Within PBE0-D3(BJ)//ωB97X-D3(BJ), gaseous NiF(iPr-amd) (name: (N,N'-diisopropylacetamidinato)fluoronickel) (remark: the singlet is spin-contaminated, so the true gap may differ much) is found to have an electronic energy of the singlet state with respect to the triplet state of 0.37 eV.